Formula & Case & Method & Remark & Result \\
\hline
isolated slab with 6 metal-atom layers built from bulk P21/c HfO$_2$ in the ($\bar{1}$11) orientation & bare, doped with 1 Al for Hf and 1 F for O per 44 Å² cell, dopants in the outermost cation layer & LDA on r2SCAN+rVV10 geometries & not checked against measurements & solution energy (taking up corundum and HF and giving off monoclinic HfO2 and H2O) -0.531 eV per Al; vacuum-level step change ΔΔE_vac (doped minus undoped, dopant side minus opposite side) -0.07 eV \\
a free-standing (101) film of 6 cation layers cut from tetragonal (P42/nmc) ZrO2 & indexed on a 3.6 × 3.6 × 5.2 Å cell, bare, doped with 2 Al for Zr and 1 O vacancy per 45 Å² cell, dopants in the middle layers & r2SCAN on r2SCAN+rVV10 geometries & not checked against measurements; the doped film is only metastable & E$_{sol}$(Al) w.r.t. α-Al₂O₃ and monoclinic ZrO$_2$ 1.221 eV per Al; absolute change in vacuum-level offset upon doping 0.08 eV \\